We ran DFT-PBEsol on YScAlN₃ (P3m1) (remark: doubtful: the gap is so narrow that the bands may be inverted) and found that its hole effective mass (harmonic mean over directions) is 0.423 m0.

When NaLi₅S₃ (Imm2) is calculated with DFT-PBEsol, the hole effective mass (harmonic mean over directions) is 0.779 m0, the polycrystalline shear modulus in the Voigt-Reuss-Hill approximation is 23.95 GPa, the Young's modulus (Voigt–Reuss–Hill average) is 59.45 GPa, the largest normal-mode wavenumber at the simulation cell's Brillouin-zone center is 444.6 cm⁻¹, the energy relative to the composition-weighted average of Li₂S and Na₂S in their Fm-3m forms is 35.16 meV atom⁻¹ and the isotropic Poisson ratio (VRH) is 0.241.

We ran PW91+SOC on Ga3P2Sb (I-4m2) and found that its hole effective mass (harmonic mean over directions) is 0.106 m0.

When CdTe (F-43m) at ambient pressure is measured, the hole mass is 0.72 m_e. We ran DFT-PBE on zinc blende cadmium(II) telluride (pressure: 4 GPa) and found that its hole effective mass (harmonic mean over directions) is 0.167 m0.

When ScYN2 (P4/nmm) is calculated with DFT-r2SCAN, the hole effective mass (harmonic mean over directions) is 0.371 m0.

When MgZn₂O₃ (I4/mmm) (under uniaxial strain of -2.25% in the [001] direction, other dimensions fixed) is calculated with DFT (LDA) (remark: doubtful), the hole effective mass (harmonic mean over directions) is 1.074 m0.

We ran DFT-PBEsol on SrPbMo₂O₈ (I-4) and found that its hole effective mass (harmonic mean over directions) is 1.972 m0, its polycrystalline shear modulus in the Voigt-Reuss-Hill approximation is 29.82 GPa, its Young's modulus (Voigt–Reuss–Hill average) is 78.79 GPa, its largest normal-mode wavenumber at the simulation cell's Brillouin-zone center is 871.8 cm⁻¹, its energy relative to the composition-weighted average of SrMoO₄ and PbMoO₄ in their I41/a forms is -0.507 meV atom⁻¹ and its isotropic Poisson ratio (VRH) is 0.321.

When tetragonal rutile tin(IV) oxide is calculated with PW91, the hole effective mass (harmonic mean over directions) is 1.432 m0.

In experiments on ZnTe (zincblende, F-43m) at ambient pressure, the hole mass is 0.6 m_e. We ran LAK on cubic zinc telluride (pressure: 2 GPa) and found that its hole effective mass (harmonic mean over directions) is 0.239 m0.

We ran DFT (LDA) on RbLaS₂ (R-3m) (in the KLaS₂ lattice) (remark: doubtful) and found that its hole effective mass (harmonic mean over directions) is 0.681 m0.

When KAg₃Cl₄ (Pm-3m) is calculated with PBE+D4, the hole effective mass (harmonic mean over directions) is 0.842 m0.

When CsAu₃Te₂ (P-3m1) (in the CsAu₃Se₂ lattice) is calculated with SCAN, the hole effective mass (harmonic mean over directions) is 0.483 m0.

When hafnon (hafnium(IV) silicate) (pressure: 3 GPa) is calculated with DFT-PBEsol (remark: doubtful), the hole effective mass (harmonic mean over directions) is 2.279 m0.

When cubic K3Bi (Fm-3m) is calculated with WC (remark: doubtful), the hole effective mass (harmonic mean over directions) is 0.177 m0.

As measured, unstrained GaP (F-43m) has a hole mass of 0.6 m_e (weighted average). We ran DFT-r2SCAN on 3C-gallium monophosphide (+1.6% biaxial strain in (001), no Poisson relaxation) and found that its hole effective mass (harmonic mean over directions) is 0.214 m0, its strain-induced change in total energy is 6.425 meV atom⁻¹ and its mean in-plane normal stress in the tension-positive convention is 3.083 GPa.

When TiSiC₂ (P3m1) (-1% uniaxial deformation along [0001]) is calculated with DFT-PBEsol, the hole effective mass (harmonic mean over directions) is 0.326 m0, the strain-induced change in total energy is 0.413 meV atom⁻¹ and the uniaxial stress (+ tensile, − compressive) is -1.077 GPa.